## intergranular diffusion of O along the Σ5 (310)[001] symmetrical tilt boundary in fcc Rh
RPBE results
remark: the same calculation in r2SCAN missed its lab check
migration barrier of the interstitial O (along [001]): 0.62 eV
migration barrier of the interstitial O (along [1-30]): 0.61 eV

## O diffusion along the Σ3(111)[1-10] symmetric tilt GB in fcc Cu
RPBE results
remark: the same calculation in r2SCAN missed its lab check
migration barrier of the interstitial O (along [1-10]): 0.52 eV
migration barrier of the interstitial O (along [11-2]): 0.52 eV

## O diffusion along the Σ = 5 symmetrical [001] tilt boundary on the (210) plane in body-centred cubic Mo
DFT-PBEsol results
remark: the same calculation in r2SCAN missed its lab check
migration barrier of the interstitial O (along [001]): 0.78 eV
migration barrier of the interstitial O (along [1-20]): 1.69 eV

## oxygen diffusion along the (10-11)[1-210] symmetric tilt grain boundary in hexagonal close-packed ruthenium
DFT-PBEsol results
remark: the same calculation in r2SCAN missed its lab check
migration barrier of the interstitial O (along [1-210]): 0.91 eV
migration barrier of the interstitial O (along [10-1-2]): 1.81 eV

## O diffusion along the coincidence interface of Rh(111) with Ta-terminated WC-type TaN(0001), 16:13 lattice match, 13.9° rotation, strains of 1.5% and 1.5% in TaN
RPBE results
remark: the same calculation in r2SCAN missed its lab check; an idealized interface
migration barrier of the interstitial O (along [-101]): 2.31 eV
migration barrier of the interstitial O (along [1-21]): 2.31 eV